Compound	Symmetry	System	Functional	Local magnetic moment on Co [Bohr magnetons]
Ir	Fm-3m	solute Co on the (111) surface, unreconstructed, with the B step (close-packed, with a triangular microfacet), on the vicinal (332) surface with terraces 12.5 Å wide, one Co per 8.1 Å of step, with Co in place of a top-layer Ir atom at the step's foot	r2SCAN+rVV10 on rescaled PBEsol geometries	2.0